Formula & Symmetry & expt. & Theory & Remark & Enthalpy of formation [eV/atom] \\
\hline
CrNi$_6$Si & #123 & - & r2SCAN meta-GGA & doubtful: it includes the strain energy of another functional's geometry & -0.18 \\
PbMgSeTe & #99 & - & DFT (PBEsol) & - & -0.64 \\
Mo$_3$Si$_4$Ge$_2$ & #5 & - & r2SCAN meta-GGA & - & -0.28 \\
stibnite antimony trisulfide & #62 & formation enthalpy -36 kcal/mol (298 K) & PET-OMAD-S+D3(BJ) (machine-learned potential) & - & -0.42 \\